DFT results

formula	case	method	remark	result
pristine ruthenium (0001) substrate	surface Ru atom (bonded to H and 9 Ru, and to Cl of the adsorbate; 0.1 Å above the adsorbate-free surface's top heavy atom) beside the adsorbed product of the step SiH2Cl* → SiH2* + Cl* (earlier: SiH2Cl2 dissociates at its bond to Cl), coverage 0.99 per nm²	RPBE ΔSCF on r2SCAN+rVV10 geometries	its lab check passed, but had no case like this; two H had left the Si atom beforehand, which the equation doesn't show; the product may have lower forms	core-level Ru 3d5/2 binding energy (from the Fermi level, calibrated to one measured line) 279.81 eV; core-level Ru 3d5/2 binding-energy shift (relative to the substrate's own line) -0.18 eV
clean (110) surface of RuAl	surface Ru atom (bonded to H, 6 Al and 4 Ru, and to Al of the adsorbate; 0.1 Å above the adsorbate-free surface's top heavy atom) beside reacted AlHMe2 (split into C2H6Al (on Ru) and H (on Ru)), coverage 1.00 per nm²	r2SCAN ΔSCF on r2SCAN+rVV10 geometries	its lab check passed, but had no case like this; its calibration, in a metal, may not carry over; other products may be lower	core-level Ru 3d5/2 binding energy (from the Fermi level, calibrated to one measured line) 278.76 eV